Formula; Symmetry; Case; Theory; Remark; Isotropic ¹¹⁵In hyperfine coupling a [MHz]; Axial ¹¹⁵In hyperfine coupling b (A∥ = a + 2b) [MHz]
bixbyite In2O3; Ia-3; substitutional Ga impurity at the In site, charge +1, spin 1/2, on the In site with 6 O at a mean 2.18 Å, about C1 symmetry, nucleus: In with 6 O at 2.12 to 2.32 Å, 4.85 Å from the atom with the most spin; DD-PBE0 on HSE06 geometries; the isotropic part lacks core polarization; -63.6; 1.44
InGaZnO4; P2/m; F–Li defect pair (F_O–Li_Zn), Ga and Zn ordered in rows, charge +2, spin 1, on the O site with 3 In and 1 Zn at a mean 2.12 Å, about C1 symmetry, nucleus: In with 6 O at 2.14 to 2.23 Å, 4.56 Å from the atom with the most spin; r2SCAN on HSE06 geometries; the isotropic part lacks core polarization; -23.3; 0.35